{"compound": "[NbOCl2(OH)(H2O)2](aq)", "system": "octahedral, S = 0", "method": "ωB97M-V/SMD//B3LYP-D4 with 12 explicit outer waters", "total IAO charge on the outer water molecules [e]": 0.29}
{"compound": "monoanion [PtCl3(H2O)]⁻ in water solution", "system": "four-coordinate square planar, total spin 0", "method": "ωB97M-V/SMD//B3LYP-D4 with 12 explicit outer waters", "total IAO charge on the outer water molecules [e]": -0.11}
{"compound": "[VCl(OH)(H2O)4]⁺ dissolved in water", "system": "octahedral triplet, two unpaired electrons", "method": "ωB97M-V/SMD//B3LYP-D4 with 12 explicit outer waters", "total IAO charge on the outer water molecules [e]": 0.43}
{"compound": "[Cu(CHN4)(H2O)4]⁺ dissolved in water", "system": "square pyramidal, doublet, ligand bound by 1 ring N; ligand, in any protonation state: tetrazolate", "method": "ωB97M-V/SMD//B3LYP-D4 with 12 explicit outer waters", "total IAO charge on the outer water molecules [e]": 0.28}
{"compound": "Sn(C2O4)(OH)4²⁻ ion in water solution", "system": "octahedral, singlet, ligand bound by 2 carboxyl O; ligand, in any protonation state: oxalate", "method": "ωB97M-V/SMD//B3LYP-D4 with 12 explicit outer waters", "total IAO charge on the outer water molecules [e]": -0.49}
{"compound": "aqueous [Co(C3H3O4)(H2O)5]⁺", "system": "octahedral, quartet, ligand bound by 1 carboxyl O, protonated at carboxyl O; ligand, in any protonation state: malonate", "method": "ωB97M-V/SMD//B3LYP-D4 with 12 explicit outer waters", "total IAO charge on the outer water molecules [e]": 0.41}
{"compound": "monoanion [TaF6]⁻ in water solution", "system": "octahedral, S = 0", "method": "ωB97M-V/SMD//B3LYP-D4 with 12 explicit outer waters", "total IAO charge on the outer water molecules [e]": -0.15}
{"compound": "[Co(C2H7NO)(H2O)4]3+ cation in aqueous media", "system": "octahedral, singlet, ligand bound by 1 alcohol OH and 1 amine N, protonated at coordinated alcohol O; ligand, in any protonation state: ethanolamine", "method": "ωB97M-V/SMD//B3LYP-D4 with 12 explicit outer waters", "total IAO charge on the outer water molecules [e]": 0.88}